Simulation summary

1T-SiTe2, under uniaxial strain of -1.5% in the [11-20] direction; HISS (remark: doubtful: the k-mesh, or the interpolation on it, may be too coarse); density of states within about 0.2 eV of the Fermi energy 0.271 states/eV per atom; average Fermi velocity 5.577 10⁵ m/s
orthorhombic MoV2C2 [Cmc2_1], lattice parameters set to V2CrC2 values; DFT (LDA); density of states within about 0.2 eV of the Fermi energy 0.543 states/eV per atom
orthorhombic Cu4Sr2Ba [Immm]; DFT-r2SCAN; density of states within about 0.2 eV of the Fermi energy 0.515 states/eV per atom
tetragonal UNI [P4/nmm]; DFT (LDA) (remark: doubtful); density of states within about 0.2 eV of the Fermi energy 1.683 states/eV per atom; DOS spin polarization near EF 98.90 %
tetragonal CrMo8 [I4/mmm]; MGGAC; density of states within about 0.2 eV of the Fermi energy 0.570 states/eV per atom
trigonal Ti2HfS4Se2 [P-3m1]; DFT (LDA); density of states within about 0.2 eV of the Fermi energy 0.203 states/eV per atom
delta-Al3Pd2, [0001]–[11-20] shear strain: +3.38%; N12; density of states within about 0.2 eV of the Fermi energy 0.250 states/eV per atom; elastic strain energy 2.334 meV atom⁻¹; tangential stress 1.607 GPa
tetragonal Eu4Sb2O [I4/mmm]; TASK; density of states within about 0.2 eV of the Fermi energy 0.170 states/eV per atom; DOS spin polarization near EF 100 %; maximum atom-resolved spin moment 6.628 μ_B
monoclinic Ni4Ru3Hf2 [C2/m]; DFT-r2SCAN; density of states within about 0.2 eV of the Fermi energy 0.750 states/eV per atom
D022 Pt3V, -3% strain along [001], no Poisson relaxation; DFT-r2SCAN; density of states within about 0.2 eV of the Fermi energy 0.782 states/eV per atom; average Fermi velocity 3.781 10⁵ m/s; DOS spin polarization near EF 45.14 %; maximum atom-resolved spin moment 1.215 μ_B; elastic strain energy 17.14 meV atom⁻¹; uniaxial stress (+ tensile, − compressive) -12.47 GPa; vs lab value: unstrained Pt3V (phase not stated): ordered moment = 1 μB (for V, 1.7 K, atomically ordered)
Zr2TaMn3 [P4/mmm], on the lattice of Ti2TaMn3; DFT-PBEsol; density of states within about 0.2 eV of the Fermi energy 0.867 states/eV per atom
monoclinic NiVCl4I2 [C2/m]; DFT (LDA); density of states within about 0.2 eV of the Fermi energy 1.440 states/eV per atom; maximum atom-resolved spin moment 0.000 μ_B
trigonal VHf2S2Se4 [P-3m1], under uniaxial strain of +0.8% in the [0001] direction; DFT (LDA); density of states within about 0.2 eV of the Fermi energy 0.257 states/eV per atom; DOS spin polarization near EF 65.72 %; maximum atom-resolved spin moment 1.119 μ_B
monoclinic ordered Sn2.5Si0.5C2 [Cm], under 8 GPa; DFT-PBEsol; density of states within about 0.2 eV of the Fermi energy 0.320 states/eV per atom
ScZr4TiSi4 [P4/m]; HISS+SOC; density of states within about 0.2 eV of the Fermi energy 0.555 states/eV per atom
tetragonal FeAs [I4_1md]; WC; density of states within about 0.2 eV of the Fermi energy 0.919 states/eV per atom; average Fermi velocity 2.392 10⁵ m/s; DOS spin polarization near EF -41.29 %; maximum atom-resolved spin moment 2.076 μ_B; vs lab value: FeAs (MnP type, Pnma): ordered moment = 0.51 μB (for Fe, double-helix order)
MgZr2N [C2/m]; DFT-r2SCAN; density of states within about 0.2 eV of the Fermi energy 0.617 states/eV per atom; average Fermi velocity 3.189 10⁵ m/s
tetragonal NbSiSe [P4/nmm], under biaxial strain of +1.6% in the (001) plane; DFT (LDA); density of states within about 0.2 eV of the Fermi energy 0.460 states/eV per atom
trigonal CrVTiN3 [P3m1]; DFT-PBEsol (remark: doubtful); density of states within about 0.2 eV of the Fermi energy 0.554 states/eV per atom; maximum atom-resolved spin moment 2.117 μ_B
hexagonal CdTe [P6_3/mmc], under 4 GPa; DFT-PBEsol (remark: doubtful); density of states within about 0.2 eV of the Fermi energy 0.297 states/eV per atom
cubic SnCr6P [Pm-3]; DFT-r2SCAN (remark: doubtful); density of states within about 0.2 eV of the Fermi energy 0.832 states/eV per atom; isotropic shear modulus μ (Hill approximation) 99.84 GPa; E_VRH 256.5 GPa; c11 342.2 GPa; Poisson's ratio (Voigt–Reuss–Hill average) 0.285; longitudinal wave speed cL in a polycrystal 6.534 km/s
rhombohedral CuCo3Nb2 [R-3m], +2% equibiaxial strain in (10-10), other strain components zero; DFT-r2SCAN; density of states within about 0.2 eV of the Fermi energy 1.313 states/eV per atom; elastic strain energy 16.76 meV atom⁻¹; avg. in-plane stress (+ = tension) 10.05 GPa
tetragonal La3GeN2 [I4/mmm]; DFT-r2SCAN; density of states within about 0.2 eV of the Fermi energy 0.573 states/eV per atom
rhombohedral Ni3PdSc4 [R-3m]; DFT-PBEsol; density of states within about 0.2 eV of the Fermi energy 0.679 states/eV per atom
tetragonal Cu2Nb [I4/mmm], lattice parameters set to MoCu2 values; DFT-r2SCAN; density of states within about 0.2 eV of the Fermi energy 0.590 states/eV per atom; average Fermi velocity 6.292 10⁵ m/s; isotropic shear modulus μ (Hill approximation) 68.61 GPa; E_VRH 186.4 GPa; c11 335.9 GPa; c12 152.8 GPa
tetragonal Al4Ga3Ba2Ge [P-4m2], +4.5% equibiaxial strain in (001), other strain components zero; DFT-HSE06; density of states within about 0.2 eV of the Fermi energy 0.227 states/eV per atom; elastic strain energy 33.77 meV atom⁻¹; avg. in-plane stress (+ = tension) 4.724 GPa
hexagonal AgCaSb [P-6m2]; DFT-r2SCAN; density of states within about 0.2 eV of the Fermi energy 0.150 states/eV per atom
VW8 [I4/mmm], +5.4% shear strain between [100] and [001]; BEEF-vdW; density of states within about 0.2 eV of the Fermi energy 0.410 states/eV per atom; elastic strain energy 19.50 meV atom⁻¹; tangential stress 7.345 GPa
orthorhombic SnInAu2 [Pmmn], P21/m before relaxation; DFT (LDA); density of states within about 0.2 eV of the Fermi energy 0.328 states/eV per atom
monoclinic Y3AsS [P2_1/m]; DFT-r2SCAN; density of states within about 0.2 eV of the Fermi energy 0.608 states/eV per atom
hexagonal GaAs [P6_3/mmc], lattice parameters set to AlAs values; DFT-HSE06; density of states within about 0.2 eV of the Fermi energy 0.292 states/eV per atom; average Fermi velocity 9.084 10⁵ m/s
CuNi2AuIn2 [Cmmm], on the lattice of PdNi2AuIn2; DFT-PBEsol; density of states within about 0.2 eV of the Fermi energy 0.597 states/eV per atom